First-principles data

Within ωB97M-V//ωB97X-D3(BJ), the gas-phase dissociation SnCl3(OSiMe3)⁺ → SnCl2(OSiMe3) + Cl⁺ (remark: not checked against measurements) is found to have a 0 K dissociation energy of 7.30 eV.

Within rev-vdW-DF2, an ordered monolayer of the phosphonic acid C18H39O3P (R-PO(OH)2 → RPO3* + H2, R = octadecyl) on clean Mo(110) (3.58 × 10¹⁴ molecules/cm², 1 per cell) is found to have a gauche defect count of the molecular tails of 0 per cell, an average number of bonds formed with the substrate of 5 per molecule and a mean molecule–substrate oxygen–molybdenum bond distance of 2.25 Å.

polar o-ZrO2 co-doped on the cation sublattice with Al (6.25%) and W (3.12%) (fully relaxed, one Zr29Al2WO64 special quasirandom structure (SQS), single-domain, x_1 along the long axis and x_3 along P, with P referenced to fluorite) was studied in GGA-PBEsol (remark: not checked against measurements), where its film piezoelectric modulus d33,f under substrate clamping, along c equals -6.61 pm/V.

The reaction O-[C4H12NSi]* + HfCl4 → O-HfCl3* + [C4H12NSi]Cl at a full inhibitor layer of bis(dimethylamino)dimethylsilane (bound by SiMe2(NMe2)2 + H* → SiC4H12N* + C2H7N; 1.4 per nm²) on Cu native-oxide surrogate, Cu2O(100) with 5.6 bridging OH per square nanometer (1.43 nm² slab cell, gas phase at 10 Pa) was studied in transition-state theory on HSE06-D3(BJ)//r2SCAN+rVV10 (remark: not checked against measurements; with estimated vibrations), where its log10[k(250 °C)/s⁻¹] for the adsorbed precursor state reacting equals -9.2.

a lone Ni adatom at a square-microfaceted A step on Co(0001) was studied in transition-state theory on r2SCAN+rVV10 with RPBE's prefactor (remark: this method missed its lab check on barriers), where its edge-diffusion jump rate per path along the base of the step at 25 °C equals 520000 s⁻¹, its edge-diffusion jump rate per path along the base of the step at 100 °C equals 1.3e+07 s⁻¹, its edge-diffusion jump rate per path along the base of the step at 250 °C equals 4.8e+08 s⁻¹ and its edge-diffusion jump rate per path along the base of the step at 400 °C equals 3.6e+09 s⁻¹.

C15 TaV2 (Fd-3m) (r2SCAN-relaxed structure) was studied in HSE06 + Boltzmann transport with a constant mean free path (remark: the same calculation in r2SCAN missed its lab check), where its initial slope dρ_H/dB of the ordinary Hall resistivity at 295 K (negative if electron-like) equals 3.85 ×10⁻¹⁰ m³/C.

The ligand transfer F* + AlCl(CH3)2 → Cl* + AlF(CH3)2, which hands Cl to a top Hf atom (originally bonded to 6 F) on amorphous HfF4 (lateral cell area of 1.39 nm²) was studied in transition-state theory on r2SCAN+rVV10 (remark: this method missed its lab check on barriers; a barrierless path may exist; a ligand has nearly transferred in the adsorbed state; a lower path may exist; much of the barrier may be the way back from a partly reacted state; one site of one small amorphous model; the products lie above the transition state), where its common logarithm of the elementary-step rate constant in s⁻¹ at 150 °C, referenced to the adsorbed state equals 1.9, its common logarithm of the elementary-step rate constant in s⁻¹ at 250 °C, referenced to the adsorbed state equals 4.2 and its common logarithm of the elementary-step rate constant in s⁻¹ at 350 °C, referenced to the adsorbed state equals 5.7.

Within ωB97X-D3(BJ), gaseous GeMe(NH2)⁻ (doublet, anion of: amido(methyl)germanium) (remark: more diffuse functions might bind the anion more; the ion is at best metastable) is found to have a d(Ge–C) of 2.044 Å, a d(Ge–N) of 1.954 Å and a ∠C–Ge–N of 93 deg.

the dissociation of ZrCl2I into ZrCl2 and I in the gas phase was studied in PBE0-D3(BJ)//ωB97X-D3(BJ) (remark: not checked against measurements), where its bond dissociation energy D_0 equals 3.77 eV.

Within rev-vdW-DF2, Hacac/Ir(211) (Hacac: acetylacetone (enol)) is found to have a change in zero-point vibrational energy (ZPVE) upon adsorption of 0.02 eV, an adsorbate net charge from Bader charge analysis of -0.22 e, a Δφ on adsorption at 1.09 nm² per adsorbate of -0.67 eV and an ω_max of the adsorbate (harmonic) of 3119 cm-1.

interstitial H in amorphous In-Zn-O with an In/Zn atomic ratio of 1/1 was studied in HISS (remark: a learned potential made the glass; leaves out levels buried in the valence band; some of its traps are shallow in r2SCAN, and may ionise in a larger cell), where its inter-site standard deviation of the occupied Kohn-Sham eigenvalue of H, charge -1 equals 0.21 eV.

An interstitial Ti atom in ferroelectric orthorhombic hafnium oxide (most stable configuration on the diffusion path) was studied in GGA-PBEsol (remark: depends on the cell's size; the supercell may bias an open shell's anisotropy; not checked against measurements), where its lowest principal value of the force dipole tensor at defect charge q = +2, Fermi level at the top of the valence band (positive when it dilates the crystal) equals 17.5 eV, its middle eigenvalue of the elastic dipole tensor, charge state +2, EF at the valence band maximum (positive for lattice expansion) equals 19.1 eV and its highest elastic dipole principal value for the defect with charge +2, Fermi level at the top of the valence band (expansion positive) equals 28.7 eV.

Cr5B3 (I4/mcm) (r2SCAN structure) was studied in LAK, where its product of bulk resistivity and electron mean free path for current along a, with constant mean free path equals 8.59 ×10⁻¹⁶ Ω m², its product of bulk resistivity and electron mean free path for current along c, with constant mean free path equals 7.30 ×10⁻¹⁶ Ω m² and its resistivity × mean free path (constant MFP, based on direction-averaged conductivity) equals 8.11 ×10⁻¹⁶ Ω m².

Within r2SCAN-D4//PBE0-D3(BJ), the gas-phase reaction ZrCp(NMe2)3 → Zr(NMe2)3 + Cp (remark: not checked against measurements) is found to have a bond dissociation enthalpy at 298 K of 379.6 kJ/mol.

A Zn atom (bonded to 4 O at 1.92 to 2.07 Å) in amorphous InGaZnO4 (defect-free quenched configuration #5) was studied in r2SCAN with semicore states (remark: such values missed their lab check; a learned potential made the glass), where its ⁶⁷Zn quadrupolar coupling constant C_Q equals -16.6 MHz.

Within HSE06 + Boltzmann transport with a constant relaxation time, D019 Mg3Sn (r2SCAN-relaxed structure) (remark: the same calculation in r2SCAN missed its lab check on Hall coefficients for a constant mean free path; a component's sign depends on the scattering that is assumed) is found to have an ordinary RH at 295 K (H ∥ a, low-field limit, negative if electron-like) of -1.22 ×10⁻¹⁰ m³/C, a RH (ordinary, B → 0, B ∥ c, T = 295 K, negative if electron-like) of 0.954 ×10⁻¹⁰ m³/C and a 295 K ordinary Hall coeff. (low field, avg. over directions, − for electrons, + for holes) of -0.498 ×10⁻¹⁰ m³/C.

Within ωB97X-D3(BJ), gaseous SeO2Cl⁻ (singlet, anion of: chlorodioxoselenium) is found to have a harmonic wave number ν̃ of vibration 1 of 6 in order of increasing energy of 186 cm-1, a harmonic wave number ν̃ of vibration 2 of 6 in order of increasing energy of 198 cm-1, a harmonic wave number ν̃ of vibration 3 of 6 in order of increasing energy of 297 cm-1, a harmonic wave number ν̃ of vibration 4 of 6 in order of increasing energy of 397 cm-1, a harmonic wave number ν̃ of vibration 5 of 6 in order of increasing energy of 973 cm-1 and a harmonic wave number ν̃ of vibration 6 of 6 in order of increasing energy of 988 cm-1.

Within PBE0-D3(BJ), the gas-phase reaction BCl2(O2CH) → BCl2 + O2CH (remark: not checked against measurements) is found to have a bond dissociation enthalpy at 298 K of 513.8 kJ/mol and a ΔS of reaction at T = 298 K and p = 1 bar of 168 J/(mol K).

Si on Ta's site in Ta4N5 (I4/m) was studied in optB86b-vdW on r2SCAN geometries (remark: not checked against measurements), where its Si impurity formation energy, referenced to bulk Si and bulk Ta equals 2.72 eV.

Within RPBE//r2SCAN+rVV10, the reaction HCl(g) → Cl(surface) + 1/2 H2(g) on Cl adsorbed on clean TiN(100), coverage 11.2 nm⁻² (lateral cell area of 0.71 nm²) (remark: not checked against measurements; a rebuilt layer, which a real surface needn't reach) is found to have a cumulative average reaction energy up to this coverage, starting from zero of -0.47 eV.

Interstitial Ag in alpha-quartz SiO2 (P3221) (net spin 1 μB at charge 0 and 0 μB at charge -1, in a metastable form at charge -1) was studied in r²SCAN (remark: one charge is never the lowest (negative U); such values missed their lab check), where its FWHM at 0 K of the luminescence from hole capture by a centre of charge -1 equals 0.63 eV.

MoO2Cl2 adsorbed on a full inhibitor layer of butanal (bound by butanal → C4H7O* + ½ H2; 4.0 per nm²), less one molecule per cell, on clean W(110) (lateral cell area: 1.48 nm²) was studied in transition-state theory on optB88-vdW//r2SCAN+rVV10 (remark: not checked against measurements; with estimated vibrations), where its Arrhenius Ea for molecular desorption at 400 °C equals 3.62 eV, its log10(k_des/s⁻¹) for molecular desorption at 250 °C equals -16.9, its log10(k_des/s⁻¹) for molecular desorption at 400 °C equals -9.1 and its log10(k_des/s⁻¹) for molecular desorption at 550 °C equals -4.2.

Within r2SCAN+rVV10, the reaction N-H* + MoO2Br2 → N-MoO2Br* + HBr on amorphous Si3N4 surface with 4.3 NH2 nm⁻² and 4.3 NH nm⁻² (lateral cell area: 1.16 nm²) (remark: not checked against measurements; its edge-sharing tetrahedra may be unusually reactive; one patch of a glass that a learned potential made; the slab has a lower form) is found to have a reaction energy including product desorption, relative to the separated reactants of -0.06 eV and an energy of the separated products relative to the separated reactants, with surface annealing of -0.19 eV.

Within r²SCAN, Mg at the Mo(110)/β-Si3N4(0001) coincidence interface (solute coverage 1 atom per 1.05 nm², 15:2 coincidence cell, 19.5° rotation, Si3N4 strained 3.6% and 1.5%) (remark: not checked against measurements; an idealized interface, with no sites tried inside the Si3N4; the fracture surfaces are metastable; includes a transfer of charge that parted faces wouldn't have) is found to have an E_seg,FS (solute, bulk Mo substitutional site to Si3N4 fracture surface, negative if bound) of -2.83 eV.